First-principles data

Calculations on Sr6AlGaO2 [Fm-3m] with HSE12 (remark: doubtful: the cell and its end members may not have kept one structure) yield an energy of mixing from Sr3GaO and Sr3AlO in the Pm-3m structure of 0.222 meV/atom.